Simulation summary

* BiPdBa in P6₃/mmc: DFT (r2SCAN) density 7.87 g/cm³, energy above competing phases -15 meV/atom, cohesive energy 3.66 eV/atom, states at Fermi level 0.85 per eV per atom